When a single Ti adatom on W(110) under 1.5% of biaxial compression is calculated with transition-state theory on r2SCAN+rVV10 (remark: not checked against measurements), the Γ$_{hop}$ per path in the easiest direction at 25 °C is 33000 s⁻¹, the Γ$_{hop}$ per path in the easiest direction at 100 °C is 1.3e+06 s⁻¹, the Γ$_{hop}$ per path in the easiest direction at 250 °C is 8.8e+07 s⁻¹ and the Γ$_{hop}$ per path in the easiest direction at 400 °C is 9.1e+08 s⁻¹.

We ran transition-state theory on rev-vdW-DF2//r2SCAN+rVV10 on the etch step (*Si)2SiBr2 + HF(g) → (*Si)SiBr2F + *SiH (HF breaking the Si-Si back bond; once the site has reacted with 1 Br2) on bromine-passivated Si(100)-2×1 surface with one bromine atom on each dimer atom (A$_{cell}$ = 1.18 nm²) (remark: r2SCAN+rVV10 missed its lab check on barriers; includes the strain of a crowded layer; one ligand starts as a bridge to another atom) and found that its log₁₀[r(1 Torr, 25 °C)/s⁻¹] for reaction from the gas phase (r per free site) is -21.8, its log₁₀[r(1 Torr, 250 °C)/s⁻¹] for reaction from the gas phase (r per free site) is -11.5, its log₁₀[r(1 Torr, 600 °C)/s⁻¹] for reaction from the gas phase (r per free site) is -5.8, its log10 of the rate constant in s⁻¹ for reaction from the adsorbed state at 25 °C is -15.7 and its log10 of the rate constant in s⁻¹ for reaction from the adsorbed state at 250 °C is -4.3.

We ran DFT-r2SCAN on tetragonal niobium trialuminide (NbAl$_{3}$) (I4/mmm) (D022 lattice held at a constant hydrostatic tension of 2 GPa and strained in tension along [001], other stresses relaxed, stress and strain counted from the hydrostatically loaded state) (remark: past the first instability in r2SCAN) and found that its volumetric strain at a tensile strain of 17.5% is 15.0 %, its volumetric strain at a tensile strain of 20% is 17.2 %, its volumetric strain at a tensile strain of 22.5% is 19.4 %, its volumetric strain at a tensile strain of 25% is 21.6 %, its volumetric strain at a tensile strain of 27.5% is 23.8 % and its volumetric strain at a tensile strain of 30% is 26.1 %.

We ran r2SCAN+rVV10 on the etch step (*C)2CH2 + H(g) → (*C)CH3 + *C• (H• breaking the C-C back bond; once the site has reacted with 1 H2) on diamond(111) with a full monolayer of H on the top C atoms, one each (0.88 nm² slab cell) (remark: its electronic state is in doubt) and found that its ΔE$_{ZPE}$ for the reaction, from isolated reactants to product is 0.24 eV.

We ran optB88-vdW//rev-vdW-DF2 on the reaction 3 Ni(Me-amd)2(g) + SiHCl3(g) → Ni3Si(s) + 6 CH3NCCH2(g) + 6 HCN(g) + 8 H2(g) + 3 HCl(g) (Me-amd: N,N'-dimethylacetamidinate) (remark: this method missed its lab check, putting depositions too far uphill) and found that its ZPE-uncorrected reaction energy (electronic energies only) is 18.86 eV, its Gibbs free energy of reaction at 200 °C and 1 bar partial pressure of each gas is 2.82 eV, its Gibbs free energy of reaction at 300 °C and 1 bar partial pressure of each gas is 0.06 eV and its Gibbs free energy of reaction at 400 °C and 1 bar partial pressure of each gas is -2.72 eV.

When the recoil ejection of O from the surface of chlorinated monoclinic HfO$_{2}$($\bar{1}$11) with 2.3 terminal and 6.9 bridging Cl per nm² (kick 50° from the outward normal at a random open azimuth to the O atom with 3 O-Hf bonds to the surface, 2.20 Å below the highest atom, 1.31 nm² cell at 0 K, single trajectory after a 14.02 eV recoil) is calculated with r2SCAN molecular dynamics (remark: may be off, as the trajectory didn't conserve energy well), the height gained by the oxygen atom after 91.66 fs is 3.54 angstrom, the height gained by the oxygen atom after 111.91 fs is 4.02 angstrom, the height gained by the oxygen atom after 131.94 fs is 4.52 angstrom and the height gained by the oxygen atom after 152.13 fs is 5.03 angstrom.

We ran LAK ΔSCF on r2SCAN geometries on the metal atom (of those within 4 Å) whose 1s level changes most at interstitial H (charge +1) in amorphous oxide of In and Ga in the atomic ratio 1:2 (remark: not checked against measurements; a learned potential made the glass; without the cell's charged background, about 0.2 eV higher per unit of positive charge; some sites include a lasting rearrangement of the glass) and found that its average Ga 2p binding energy shift for 21 sites occupied by Ga, with respect to the Ga average in the defect-free film is 0.24 eV, its lowest Ga 2p chemical shift from the mean gallium binding energy in the defect-free film (21 sites where the atom is gallium) is -0.14 eV, its Ga 2p BE shift vs. the defect-free film's Ga mean (highest of 21 sites occupied by Ga) is 0.65 eV, its mean shift in Ga 2p core-electron binding energy (ΔCEBE) across the 11 sites whose first coordination shell is 4 O, measured from the Ga average in the defect-free film is 0.33 eV and its mean shift in Ga 2p core-electron binding energy (ΔCEBE) across the 10 sites whose first coordination shell is 5 O, measured from the Ga average in the defect-free film is 0.15 eV.

We ran r2SCAN+rVV10 on one Cl2 molecule in amorphous SiO2 of ordinary density, built by bond switching (at one cell's bottleneck, in a ring of 8 Si and 8 O atoms, centred 2.34 Å from the nearest atom of the undisturbed glass, closest contact Cl to O 2.75 Å) (remark: not checked against measurements; the glass is a bond-switching model) and found that its gas permeation barrier, taken as the maximum insertion energy along the easiest path through the glass with respect to the free gas is 0.60 eV, its migration energy E$_{m}$ (deepest site to the peak of the lowest-barrier path across the glass) is 1.09 eV and its zero-point contribution to the permeation barrier is 0.04 eV.

We ran RPBE on rescaled PBEsol geometries on a free-standing 1.47 nm diameter [111] nanowire of CoAl (Pm-3m) (74 atoms per repeat, as Al37Co37) (remark: not checked against measurements) and found that its energy ΔE above the bulk crystalline phase (T = 0 K) is 0.434 eV atom⁻¹ and its effective surface energy γ$_{eff}$ at 0 K (excess energy per nominal area) is 2.20 J/m².

When an In atom (neighbours O at 2.19, 2.21, 2.21, 2.22 and 2.23 Å; H at 1.78 Å; nearest metal In at 3.11 Å; 1.78 Å from the defect) at an O vacancy with one H 3.6 Å away (charge -1; as H on metal; the missing O was bonded to 3 In and 1 Ga; the metals nearest to the vacant site are Ga at 1.3 Å, In at 1.7 Å, In at 2.6 Å, In at 2.6 Å and In at 3.7 Å) in amorphous oxide of In and Ga in the atomic ratio 3:1 is calculated with HSE06 ΔSCF on r2SCAN geometries (remark: not checked against measurements; a learned potential made the glass; metals trap two of the electrons, and in HSE06 such forms are almost never as stable as charge +1; without the cell's charged background, about 0.2 eV higher per unit of positive charge), the E$_{B}$(In 3d) − ⟨E$_{B}$(In 3d, defect-free film)⟩ is -0.06 eV.

We ran r2SCAN on HSE06 geometries on aluminum-site cobalt ($\mathrm{Co_{Al}}$) in wurtzite aluminum nitride (P6$_{3}$mc) (charge 0, spin 2, about Cs symmetry, nucleus: N with 3 Al at 1.88 to 1.91 Å and 1 Co at 1.93 Å, 1.93 Å from the atom with the most spin, mean of 3 alike) and found that its ¹⁴N quadrupole coupling constant e²qQ/h is 0.70 MHz and its Voronoi spin population of the atom is 0.219 electrons.

We ran HISS on a Ge dangling bond (backed by two Ge and one O) near the interface of GeO2 on Ge(001) (0.9 Å into the Ge from interface 1, total charge 0, reaction: Ge-H + NH3 → Ge-NH2 + H2) (remark: one path at one site in one model; the bonds that change differ from those named; an end point may not be fully relaxed; may include a change elsewhere in the stack; the path dips below its start; not checked against measurements) and found that its E$_{rel}$ of the initial state (ref. charge-neutral passivated site alone and free NH$_{3}$) is 0.69 eV.

When cation-codoped polar orthorhombic Hf$_{0.5}$Zr$_{0.5}$O$_{2}$ containing Sr (6.25% of cation sites) and Ta (12.5% of cation sites) (zero stress, single Hf$_{13}$Zr$_{13}$Ta$_{4}$Sr$_{2}$O$_{64}$ SQS, single domain, axis 1 ∥ long axis, axis 3 ∥ P (fluorite reference)) is calculated with DFT-PBEsol (remark: not checked against measurements), the piezoelectric strain coefficient d$_{33}$ is -0.7 pm/V, the piezoelectric strain coefficient d$_{31}$ is -4.0 pm/V, the piezoelectric strain coefficient d$_{32}$ is -3.4 pm/V, the piezoelectric strain coefficient d$_{15}$ is -2.0 pm/V, the piezoelectric strain coefficient d$_{24}$ is 13.0 pm/V and the substrate-clamped piezoelectric response d33,f along c is -3.02 pm/V.

We ran B3LYP-D4/C-PCM on the second transition state in the aqueous cleavage of the Si-O bond of Si(CH3)(OH)2-OH (a cluster model of a low-k organosilicate) by OH⁻ (3 further explicit waters, etchant at 1 mol/L, associative path; at this point: Si-O breaks) and found that its Si–O_LG distance (LG: leaving group) is 2.386 angstrom and its imaginary frequency magnitude is 168 cm⁻¹.

We ran DFT-PBEsol on GB diffusion of Hf in the Σ5 (210)[001] symmetric tilt GB of fcc Cu (remark: the same calculation in r2SCAN missed its lab check) and found that its migration energy of the Hf–vacancy pair on Cu sites along [001] is 1.76 eV, its migration energy of the Hf–vacancy pair on Cu sites along [1$\bar{2}$0] is 2.14 eV, its activation energy for migration of the Hf interstitial or interstitialcy along [001] is 1.64 eV and its activation energy for migration of the Hf interstitial or interstitialcy along [1$\bar{2}$0] is 1.64 eV.

We ran HSE06 on r2SCAN geometries on 4H-SiC (space group P6₃mc) with 1.56% of the C atoms replaced by Mg (7.6×10²⁰ cm⁻³) (q = 0 dopants repeated periodically, hexagonal site bonded to 4 Si, r2SCAN lattice constants of the undoped host, Cₛ site symmetry, spin-orbit omitted) (remark: not checked against measurements; another form is close in energy, and other methods may prefer it; one dopant per cell can't show mixed charge states) and found that its number of free charge carriers in the host bands per impurity atom is 0.00.